Calculated properties

wurtzite ZnO (P63mc), Tc on Zn's site, charge +3, spin 1, about C3v symmetry, nucleus: O with 4 Zn at 1.93 to 1.99 Å, 3.98 Å from the atom with the most spin, mean of 6 alike | r2SCAN on HSE06 geometries (remark: in a test radical the isotropic part was over 25% off the all-electron value) | isotropic hyperfine parameter a for ¹⁷O: -1.69 MHz | anisotropic ¹⁷O hyperfine coupling constant b (A∥ = a + 2b): -0.42 MHz